Calculated properties

| crystal | symmetry | system | method | remark | result |
|---|---|---|---|---|---|
| La4As2TeS | Imma | (110) surface, 12.2 Å film | DFT-r2SCAN | - | surface energy 0.56 J/m2 |
| rock-salt LaS | - | neutral point defect V_La, 32-atom cell, S-rich | r²SCAN+SOC | doubtful: it includes the strain energy of another functional's geometry | formation energy -2.43 eV |
| SnPb3Se4 | - | (110)-oriented film, about 12 Å thick ({100} on the underlying cubic axes), with Ge for the outermost Sn | HISS | - | calculated smallest direct gap 1.472 eV |
| orthorhombic Al4GaIn2P7 | No. 44 | point defect Tl_In, 1 in 4 | DFT-PBEsol | - | calculated widest gap near the Fermi level 1.171 eV; calculated gap between filled and empty levels 1.171 eV |
| Zn2AuTi | - | (110)-oriented film, about 9 Å thick, with Ag for the outermost Zn | vdW-DF2 | - | net magnetic moment 0.10 μB/atom |
| Sc7AlN8 | P2/m | - | vdW-DF-cx | - | calculated gap between filled and empty levels 0.067 eV |
| orthorhombic Rh4ScLa2Si3 | No. 21 | - | r²SCAN+SOC | - | density of states within about 0.4 eV of the Fermi level 0.558 states/eV per atom |
| Zr3Nb4N7 | Cm | - | DFT-r2SCAN | - | lattice constant a 10.53 Å; lattice constant b 3.166 Å; lattice constant c 9.589 Å |
| tetragonal ZrGeO4(110) surface | No. 141 | 7.1 Å film | AM05 | - | ionization energy 7.42 eV |
| Sr2ScRuO6 | C2/m | neutral Sr vacancy, 30-atom cell | DFT-r2SCAN | not the ground state | largest spin moment on one atom 1.438 μB |
| monoclinic BaLi2SiSSe3 | No. 8 | - | PET-OMat-S (machine-learned potential) | - | shear modulus (Hill average) 17.43 GPa; Young's modulus (Hill average) 44.86 GPa; Poisson's ratio (Hill average) 0.287; longitudinal speed of sound in a polycrystal 3.952 km/s; transverse speed of sound in a polycrystal 2.161 km/s; elastic Debye temperature 245.6 K |
| Zr8Au | I4/mmm | (100) surface, 14.3 Å film | DFT-HSE06 | - | density of states within about 0.2 eV of the Fermi level 0.862 states/eV per atom |